DFT results

Zn4S2SeTe (Pm), Al substituting for Zn (next to 3 S and 1 Se), under -2.4% of biaxial strain in the (001) plane ({10-10} on the underlying hexagonal axes), 12.5% Al / PBEsol / unit-cell edge length a: 6.349 Å / lattice constant b: 3.866 Å / length of lattice vector c: 7.172 Å / mean distance between the dopant and its 4 nearest neighbours: 2.361 Å / relative variation of the volume per atom: 2.586 %
SnAg5Au6, thin film exposing the (010) face, thickness ≈ 9 Å, indexed as {11-20} in the underlying hexagonal cell, Cu substituted for the outermost Ag / HSE12 / calculated electronic band gap: 0.00 eV
InAl2As2Sb (I-4m2) / optB86b-vdW / calculated lowest direct band-gap energy E_dir: 0.655 eV
Y2RhPt5 (Pbam), neutral H interstitial, 32-atom cell, from the pure elements / HSE06 (remark: doubtful: it includes the strain energy of another functional's geometry) / formation energy E_f: -0.35 eV
Sn2ZrS6 (P-31m) / PET-OMAD-S+D3(BJ) (machine-learned potential) / mean atomic volume: 21.2 A^3/atom
Al5InAs5Sb (Cm), neutral missing arsenic atom (site 1 of 5), vs. pure elements, 36 atoms/cell / r2SCAN (remark: doubtful) / formation energy E_f: 4.22 eV
Mo10W(1 0 0) surface (C2/m), 9.5 Å slab / HSE06 / calculated electronic band gap: 0.00 eV
ordered CdTe0.25Se0.5S0.25 (Cm) / PBEsol / mean atomic volume: 28.7 A^3/atom
ordered In0.875Ga0.125Se, neutral gallium antisite on the selenium site (site 3 of 4) in a sheet, 32-site supercell / HSE06 (remark: doubtful) / E_vac − EF: 5.39 eV
AlB2PAs2(1 0 0) surface (Imm2), 5.3 Å slab / HLE17 / ionisation energy: 6.43 eV
Nb6AlSn (Pm-3) / LDA / average DOS within approximately ±0.4 eV of the Fermi level: 1.203 states/eV per atom
AgPd3Hf2 (P4mm) / HSE06 (remark: doubtful: it includes the strain energy of another functional's geometry) / heat of formation: -0.79 eV per atom
ordered In0.2Al0.8As0.2P0.2Sb0.6 (Cm) / PET-MAD-S 1.6+D3(BJ) (machine-learned potential) / mean atomic volume: 26.5 A^3/atom
Ta4Ni3PtSi4 (P-43m) / LDA (remark: doubtful: it includes the strain energy of another functional's geometry) / enthalpy of mixing ΔH_mix from the F-43m end members TaPtSi and TaNiSi: 0.281 meV/atom
Ag3Te(11-20) surface (P63/mmc), 9.2 Å slab / AM05 / E_vac − EF: 4.59 eV
HfZnN2 (P3m1), substitutional germanium on the nitrogen site (6-fold site), 1 out of 18 / r2SCAN / unit-cell edge length a: 3.294 Å / length of lattice vector c: 5.292 Å / mean distance between the dopant and its 6 nearest neighbours: 2.512 Å / relative variation of the volume per atom: 3.192 %
Ga2InTeSe2 (P3m1), neutral missing gallium atom (next to 1 In and 3 Se), 48-site supercell / LDA / calculated HOMO-LUMO energy gap ΔEHL: 0.000 eV
Ti3PbO7 (P21/m) / HSE06 / 50th-percentile optical transition energy: 7.491 eV
AgKF4 (I4/mcm), neutral silver self-interstitial, 24-site supercell / PBEsol (remark: doubtful) / net μ_spin per cell: 1 μB
Al5W (P6322), substitutional sodium on the tungsten site, 1 out of 8 / r2SCAN+SOC / average DOS within approximately ±0.4 eV of the Fermi level: 0.240 states/eV per atom
Sn3Fe13 (Pm-3m) / SCAN+rVV10 / average DOS within approximately ±0.4 eV of the Fermi level: 0.597 states/eV per atom / spin polarisation in the vicinity of the Fermi level: -42.40 % / maximum local spin moment: 2.860 μB
InGaTe2, neutral Ga vacancy in a sheet, 36-atom cell / PBEsol / calculated largest gap near EF: 0.811 eV / calculated HOMO-LUMO energy gap ΔEHL: 0.000 eV
IrRuY8Se6 (Immm) / vdW-DF (remark: doubtful: it includes the strain energy of another functional's geometry) / enthalpy of mixing ΔH_mix from the Cmmm end members Y4IrSe3 and Y4RuSe3: 1.293 meV/atom
SrAgZnSi2 (I-4m2), (100) surface, 6.4 Å film / PBEsol / surface energy per unit area: 1.11 J m-2
wurtzite-derived MgGeN2, substitutional bismuth on the magnesium site, 1 out of 8 / LDA (remark: doubtful: it includes the strain energy of another functional's geometry) / substitution energy: 6.07 eV
Cr3NbC4 (Pm-3m) / PBEsol+DMFT / largest long-lived d-shell local moment in the paramagnetic state: 0.835 μB / max. instantaneous d moment: 2.069 μB / m*/m_band: 1.907
RhZrMg2 (P4mm), neutral missing magnesium atom (12-fold site), 32-site supercell / HSE06 / average DOS within approximately ±0.4 eV of the Fermi level: 0.456 states/eV per atom
Ni5Co4(1 0 0) surface (I4/mmm), 7.4 Å slab / r2SCAN+rVV10 / average DOS within approximately ±0.2 eV of the Fermi level: 0.973 states/eV per atom / spin polarisation in the vicinity of the Fermi level: -72.50 % / maximum local spin moment: 2.119 μB
AlTi3C (R-3m) / vdW-DF3-opt1 / average DOS within approximately ±0.4 eV of the Fermi level: 0.698 states/eV per atom
As2S5 (C2/c), Se substituting for S (site 2 of 3), 10% Se / r2SCAN+D3(BJ) / calculated largest gap near EF: 1.440 eV / calculated HOMO-LUMO energy gap ΔEHL: 1.440 eV; vs measured: undoped As2S5 (amorphous): optical gap 2.2 eV (optical absorption edge)
Mn2VCo6Ge3 (Immm) / r2SCAN+rVV10 (remark: doubtful: it includes the strain energy of another functional's geometry) / heat of formation: -0.33 eV per atom
ordered W1.5Mo0.5Cr(1 0 1) surface (P4/mmm), 11.6 Å slab / HSE06 / average DOS within approximately ±0.2 eV of the Fermi level: 0.548 states/eV per atom